formula & case & functional & remark & result \\
\hline
gaseous Zn(allyl)Me & name: (allyl)(methyl)zinc & r2SCAN-D4//ωB97X-D3(BJ) & not checked against measurements; the ion is at best metastable & EA_ad -0.11 eV; vertical detachment energy (VDE) of the anion 0.52 eV \\
gaseous Te(SiMe3)2 & name: bis(trimethylsilyl)tellurium & ωB97M-V//ωB97X-D3(BJ) & not checked against measurements; the ion is at best metastable & EA_ad -0.41 eV; vertical detachment energy (VDE) of the anion 1.39 eV \\
gaseous SiH(NsBu2) & name: (di-sec-butylamido)hydridosilicon & PBE0-D3(BJ)//ωB97X-D3(BJ) & not checked against measurements; more diffuse functions might bind the anion more & EA_ad 0.24 eV; vertical detachment energy (VDE) of the anion 0.36 eV \\
gaseous SnMe3F & name: fluorotrimethyltin & CCSD(T)//ωB97X-D3(BJ) & not checked against measurements; the ion is at best metastable; a dipole-bound anion wouldn't show in this basis & EA_ad -0.23 eV \\
gaseous Ru(cod) & name: (1,5-cyclooctadiene)ruthenium & PBE0-D3(BJ)//ωB97X-D3(BJ) & not checked against measurements; more diffuse functions might bind the anion more & EA_ad 0.14 eV; vertical detachment energy (VDE) of the anion 0.13 eV \\
gaseous ClO2 & name: chlorine dioxide & ωB97M-V//ωB97X-D3(BJ) & - & EA_ad 2.12 eV \\
gaseous MoO(Me-amd) & name: (N,N'-dimethylacetamidinato)oxomolybdenum & B2GP-PLYP-D3(BJ)//ωB97X-D3(BJ) & not checked against measurements; a ground state's spin is unsure; spin-contaminated & EA_ad 0.18 eV; vertical detachment energy (VDE) of the anion 0.21 eV \\
gaseous GeMe3(NCO) & name: (isocyanato)trimethylgermane & B2GP-PLYP-D3(BJ)//ωB97X-D3(BJ) & not checked against measurements; the ion is at best metastable; a dipole-bound anion wouldn't show in this basis & EA_ad -0.79 eV \\
gaseous CoF2(NH2) & name: amidodifluorocobalt & PBE0-D3(BJ)//ωB97X-D3(BJ) & not checked against measurements; a structure keeps a stray imaginary mode & EA_ad 2.66 eV \\
gaseous Nb(O)H & name: hydridooxoniobium & PBE0-D3(BJ)//ωB97X-D3(BJ) & not checked against measurements; a ground state's spin is unsure & EA_ad 1.09 eV; vertical detachment energy (VDE) of the anion 1.26 eV \\
gaseous SiEt(NMe2) & name: (dimethylamido)(ethyl)silicon & CCSD(T)//ωB97X-D3(BJ) & not checked against measurements; more diffuse functions might bind the anion more; the ion is at best metastable & EA_ad -0.08 eV; vertical detachment energy (VDE) of the anion 0.24 eV \\
gaseous AlMe2(NCMe) & name: (acetonitrile)dimethylaluminium & ωB97M-V//ωB97X-D3(BJ) & not checked against measurements & EA_ad 0.47 eV \\
gaseous V(NH2)4 & name: tetraamidovanadium & CCSD(T)//ωB97X-D3(BJ) & not checked against measurements & EA_ad 0.50 eV \\
gaseous SiF4(NHMe2) & name: (dimethylamine)tetrafluorosilicon & B2GP-PLYP-D3(BJ)//ωB97X-D3(BJ) & not checked against measurements; the ion is at best metastable; a dipole-bound anion wouldn't show in this basis & adiabatic EA (anion relaxes to weakly associated fragments) -0.63 eV \\
gaseous Si(NEt2) & name: (diethylamido)silicon & ωB97M-V//ωB97X-D3(BJ) & not checked against measurements; a ground state's spin is unsure; more diffuse functions might bind the anion more & EA_ad 0.07 eV; vertical detachment energy (VDE) of the anion 0.14 eV \\
gaseous WClBr & name: bromochlorotungsten & B2GP-PLYP-D3(BJ)//ωB97X-D3(BJ) & not checked against measurements; a ground state's spin is unsure; the ion may have a lower form & EA_ad 1.85 eV; vertical detachment energy (VDE) of the anion 2.11 eV \\
gaseous Al2Cl6 & name: aluminium trichloride dimer & CCSD(T)//ωB97X-D3(BJ) & not checked against measurements & adiabatic electron affinity (AEA) for forming the rearranged anion 1.62 eV; VDE of the rearranged anion 5.03 eV \\
gaseous ZrCl3 & name: zirconium trichloride & ωB97M-V//ωB97X-D3(BJ) & not checked against measurements; a ground state's spin is unsure & EA_ad 1.42 eV; vertical detachment energy (VDE) of the anion 1.49 eV \\
gaseous nBuSH & name: 1-butanethiol & CCSD(T)//ωB97X-D3(BJ) & not checked against measurements; the ion is at best metastable & adiabatic EA (anion relaxes to weakly associated fragments) -0.59 eV; vertical electron detachment energy of the weakly bound anionic fragment complex 2.50 eV \\
gaseous ZnEt(NEtMe) & name: ethyl(ethylmethylamido)zinc & PBE0-D3(BJ)//ωB97X-D3(BJ) & not checked against measurements; the ion is at best metastable & EA_ad -0.27 eV; vertical detachment energy (VDE) of the anion 0.44 eV \\
gaseous CF2BrCF2Br & name: 1,2-dibromotetrafluoroethane & r2SCAN-D4//ωB97X-D3(BJ) & not checked against measurements & EA_ad 1.61 eV; vertical detachment energy (VDE) of the anion 3.04 eV \\
gaseous TiCl4(NH3) & name: amminetetrachlorotitanium & ωB97M-V//ωB97X-D3(BJ) & not checked against measurements; far from the other functionals & EA_ad 2.89 eV; vertical detachment energy (VDE) of the anion 3.30 eV \\
gaseous BMe(NEtMe) & name: (ethylmethylamido)(methyl)boron & ωB97M-V//ωB97X-D3(BJ) & not checked against measurements; more diffuse functions might bind the anion more; the ion is at best metastable & EA_ad -0.06 eV; vertical detachment energy (VDE) of the anion 0.16 eV \\
gaseous C4H5N2 (SMILES C[N+]1=[C-][N]C=C1) & - & ωB97M-V//ωB97X-D3(BJ) & not checked against measurements & EA_ad 1.79 eV \\